DFT-r2SCAN predicts that the Sc-H pair (Sc_Ga–Hᵢ) in wurtzite GaN (in the q = -1 charge state) has an average net Bader charge of 2 gallium atoms at a distance of 3.4 Å from the defect centre of 1.61 e and a q_Bader(Ga) for one atom 3.5 Å from the defect center of 1.61 e.
DFT-r2SCAN predicts that the Te-vacancy pair (Te_As–Va_Ga) in zinc-blende GaAs (#216) (charge -2, atom: Ga with 3 As at 2.44 to 2.45 Å and 1 Te at 2.63 Å, 2.6 Å from the defect) has a ground-state q_Bader(Ga) of 0.63 e and a Ga Bader charge variation ΔQ with respect to the perfect lattice of -0.04 e.